crystal & system & method & remark & log10(equilibrium coverage) of the molecularly adsorbed species at 250 °C, as a fraction of sites and with reactions neglected \\
\hline
a-SiO2 (4.1 OH/nm²) & bis(cyclopentadienyl)dihydridomolybdenum adsorbed on a full inhibitor layer of bis(dimethylamino)dimethylsilane (bound by SiMe2(NMe2)2 + H* → SiC4H12N* + C2H7N; 2.1 per nm²), less one molecule per cell,, 1.45 nm² slab cell, gas phase at 10 Pa & transition-state theory on optB88-vdW//r2SCAN+rVV10 & not checked against measurements; one patch of a glass that a learned potential made; the reference layer relaxed to a lower form; the slab has a lower form; with estimated vibrations & -4.1 \\
non-crystalline Si3N4 with 4.3 surface NH2 and 4.3 surface NH per square nanometer & HfCl4 adsorbed on a full inhibitor layer of acetic acid (bound by AcOH + NH2* → C2H3O2* + NH3; 4.3 per nm²), 1.16 nm² slab cell, gas phase at 10 Pa & transition-state theory on rev-vdW-DF2//r2SCAN+rVV10 & not checked against measurements; one patch of a glass that a learned potential made; the slab has a lower form; with estimated vibrations & 0.0 \\